[r2SCAN-D4/SMD//B3LYP-D4] Si-O scission by HF2⁻ (aqueous, HSQ cluster model SiH2(OSiH3)-OSiH3), 3 extra explicit H2O, [etchant] = 1 M, associative pathway (remark: this method missed its lab check): Gibbs energy barrier at 25 °C (largest rise from the reactants or any minimum reached first) = 45.7 kJ/mol, log10 of the Eyring rate per bond in s⁻¹ (25 °C, 1 mol/L of etchant) = 4.8
[r2SCAN on HSE06 geometries] monoclinic hafnia, N-C pair (N_O–C_O), charge +2, spin 1/2, on the O site with 3 Hf at a mean 2.08 Å and the O site with 3 Hf at a mean 2.08 Å, about C1 symmetry, nucleus: Hf with 5 O at 2.05 to 2.15 Å, 1 N at 2.25 Å and 1 C at 2.27 Å, 2.27 Å from the atom with the most spin (remark: hardly checked against measurements for such a metal; the orbital term is left out, and may be large; the isotropic part lacks core polarization): isotropic ¹⁷⁷Hf hyperfine coupling a = -14.5 MHz, axial ¹⁷⁷Hf hyperfine coupling b (A∥ = a + 2b) = 14.6 MHz
[harmonic transition-state theory on r2SCAN+rVV10//rev-vdW-DF2] the reaction Al(Me-amd)* → Al* + Me-amd* on Al/Co-terminated CoAl(110), Me-amd: N,N'-dimethylacetamidinate (remark: the same calculation in rev-vdW-DF2 missed its lab check on barriers; a much lower path may exist; DFT didn't follow the whole path; the slab's lower magnetic state isn't used): log10 of the forward rate constant in s⁻¹ (200 °C) = -5.8, log10 of the forward rate constant in s⁻¹ (300 °C) = -3.0, log10 of the forward rate constant in s⁻¹ (400 °C) = -1.0, log10 of the backward rate constant in s⁻¹ (300 °C, per site at unit coverages) = 4.2
[optB88-vdW on rev-vdW-DF2 geometries] unmodified TiN (100) surface, ordered monolayer of the phosphonic acid C6H7O3P (R-PO(OH)2 → RPO3* + H2, R = phenyl) (remark: this kind of calculation missed its lab check): packing density with the lowest energy per molecule (out of 3.2, 3.74 and 4.48) = 3.20 molecules/nm²